Computed values

* SiF₄ on the OH/H-terminated Si₀.₅Ge₀.₅(100) surface (OH on each dimer's Si, H on its Ge, on alternate sides of the row), adsorbed without dissociation, 0.82/nm²: ωB97M-V//r²SCAN+rVV10 (remark: not checked against measurements; one random arrangement of the alloy) E_ads (negative for stable adsorption) -0.46 eV
* bare TiN(100) surface, C atom (bonded to 3 H and Si) of intact adsorbed SiMeCl3, θ = 0.86 nm⁻²: r²SCAN on r²SCAN+rVV10 geometries (remark: at best metastable, as a reacted form is lower) initial-state Bader charge of C (no core hole) -0.81 e, Bader charge on C in the core-hole state, including the charge of the hole -1.44 e, Bader electrons gained by the adsorbate upon core-hole creation (overestimates the charge transfer) 0.49
* molybdenum phosphide (space group P6̄m2, #187), In dissolved, rich limits from the elemental reference phases or the onset of spontaneous vacancy formation, neglecting secondary compound phases: optB86b-vdW on r²SCAN geometries (remark: the same calculation in r2SCAN missed its lab check; this route is in doubt) Q (V_Mo mechanism, equilibrium, Mo-rich, from the most stable site) 7.85 eV, equilibrium Ea for Mo-vacancy-assisted diffusion from the ground-state site, P-rich 4.43 eV
* zircon (ZrSiO₄), (V_O + Cl_O) complex, at the global minimum of its migration energy profile: HSE06 (remark: not checked against measurements) relaxation volume for q = +1, EF at the VBM 5.9 Å3, relaxation volume for q = +1, EF at the CBM 10.3 Å3